(2×1)-reconstructed Si(001) slab with the remaining surface sites capped by H atoms, reaction GeH3Cl(g) → GeH3* + Cl* (dissociative adsorption) at the two atoms of one dimer (bare Si and bare Si), cell area 2.36 nm²
functional: transition-state theory on HSE06-D3(BJ)//r2SCAN+rVV10
remark: r2SCAN+rVV10 missed its lab check on barriers
log10 of the rate of crossing the barrier in s⁻¹ (from the gas at 1 Torr, per free site, 800 °C): 4.2
log10 of the rate of crossing the barrier in s⁻¹ (from the gas at 1 Torr, per free site, 1000 °C): 4.0
log10 of the rate constant of crossing the barrier in s⁻¹ (from the adsorbed state, 400 °C): 11.7
log10 of the rate constant of crossing the barrier in s⁻¹ (from the adsorbed state, 600 °C): 11.8
log10 of the rate constant of crossing the barrier in s⁻¹ (from the adsorbed state, 800 °C): 11.9
log10 of the rate constant of crossing the barrier in s⁻¹ (from the adsorbed state, 1000 °C): 12.0

hydroxylated α-cristobalite SiO2(101) with 4.9 single silanols per nm², reaction O-Ru(C5H5)(CO)2* + H2O → O-Ru(OH)(CO)2* + CpH (co-reactant's ligand exchange; following O-H* + RuCpEt(CO)2 → O-Ru(C5H5)(CO)2* + C2H6; the grafted Ru is bonded to one O of the surface), 1.63 nm² supercell
functional: transition-state theory on r2SCAN+rVV10
remark: this method missed its lab check on barriers; the products lie above the transition state
log10 of the rate of crossing the barrier in s⁻¹ (from the gas at 1 Torr, per free site, 100 °C): -10.4
log10 of the rate of crossing the barrier in s⁻¹ (from the gas at 1 Torr, per free site, 200 °C): -7.8
log10 of the rate of crossing the barrier in s⁻¹ (from the gas at 1 Torr, per free site, 300 °C): -6.1
log10 of the rate of crossing the barrier in s⁻¹ (from the gas at 1 Torr, per free site, 400 °C): -4.8
log10 of the rate constant of crossing the barrier in s⁻¹ (from the adsorbed state, 100 °C): -8.1
log10 of the rate constant of crossing the barrier in s⁻¹ (from the adsorbed state, 200 °C): -3.6

Cl/Si0.5Ge0.5(100)-(2×1) at a coverage of one Cl on each dimer atom, etch step (*Ge)2(*SiCl)GeCl + HCl(g) → (*Ge)2GeCl2 + *SiHCl (HCl breaking the Ge-Si dimer bond), 1.22 nm² surface cell, reaction at Ge breaking its 2.47 Å bond, initial-state bond distances 2.16 Å (Cl), 2.44 Å (Ge), 2.45 Å (Ge) and 2.47 Å (Si)
functional: transition-state theory on HSE06-D3(BJ)//r2SCAN+rVV10 with a ωB97M-V cluster correction
remark: r2SCAN+rVV10 missed its lab check on barriers; one random arrangement of the alloy
log10 of the rate of crossing the barrier in s⁻¹ (from the gas at 1 Torr, per free site, 25 °C): -27.0
log10 of the rate of crossing the barrier in s⁻¹ (from the gas at 1 Torr, per free site, 250 °C): -14.2
log10 of the rate of crossing the barrier in s⁻¹ (from the gas at 1 Torr, per free site, 600 °C): -7.3
log10 of the rate constant of crossing the barrier in s⁻¹ (from the adsorbed state, 25 °C): -20.3